Computed values

Within harmonic transition-state theory on optB88-vdW//rev-vdW-DF2, the reaction Ru(EtCp)(dmpd)* → Ru(EtCp)* + dmpd* on Ru(0001) precovered with 5.0 H per nm² (1.59 nm² cell, dmpd: 2,4-dimethylpentadienyl) (remark: the same calculation in rev-vdW-DF2 missed its lab check on clean surfaces' barriers; the search may have missed a lower arrangement of the layer; DFT didn't follow the whole path; may be too fast, as any rise to the separated fragments isn't counted) is found to have a log10 of the forward rate constant in s⁻¹ (200 °C) of 6.2, a log10 of the forward rate constant in s⁻¹ (300 °C) of 7.3 and a log10 of the forward rate constant in s⁻¹ (400 °C) of 8.2.
Within harmonic transition-state theory on optB88-vdW//rev-vdW-DF2, the reaction MoH2(EtCp)2* → MoH2(cyclo[C(CHCH3)CHCHCHCH])(EtCp)* + H* on Mo(110) (remark: the same calculation in rev-vdW-DF2 missed its lab check on barriers; it probably has a faster way to split) is found to have a log10 of the forward rate constant in s⁻¹ (200 °C) of 10.2, a log10 of the forward rate constant in s⁻¹ (300 °C) of 10.7, a log10 of the forward rate constant in s⁻¹ (400 °C) of 11.0, a log10 of the backward rate constant in s⁻¹ (300 °C, per site at unit coverages) of 4.3 and a log10 of the reaction probability per collision from the gas (300 °C) of 0.0.
Within harmonic transition-state theory on RPBE//rev-vdW-DF2, the reaction CH2CHC(O)CHCHC* + O* → CH2CHC(O)CHCC* + OH* on Rh(211) is found to have a log10 of the forward rate constant in s⁻¹ (200 °C, per site at unit coverages) of -0.6, a log10 of the forward rate constant in s⁻¹ (300 °C, per site at unit coverages) of 1.8, a log10 of the forward rate constant in s⁻¹ (400 °C, per site at unit coverages) of 3.5 and a log10 of the backward rate constant in s⁻¹ (300 °C, per site at unit coverages) of 1.0.
Within harmonic transition-state theory on optB88-vdW//rev-vdW-DF2, the loss of one F atom from adsorbed SiHF to the Ir(111) surface, leaving SiH* and F* (remark: the same calculation in rev-vdW-DF2 missed its lab check on barriers) is found to have a log10 of the forward rate constant in s⁻¹ (200 °C) of 0.1, a log10 of the forward rate constant in s⁻¹ (300 °C) of 2.3, a log10 of the forward rate constant in s⁻¹ (400 °C) of 3.8 and a log10 of the backward rate constant in s⁻¹ (300 °C, per site at unit coverages) of 12.3.